{"formula": "RbSrBeF5", "sg": "P3m1, trigonal", "xc": "TASK", "excess of the minimum direct energy gap over Eg (DFT, TASK functional) [eV]": 0.02}
{"formula": "AgCdVO4", "sg": "P1, triclinic", "xc": "TASK", "excess of the minimum direct energy gap over Eg (DFT, TASK functional) [eV]": 0.02}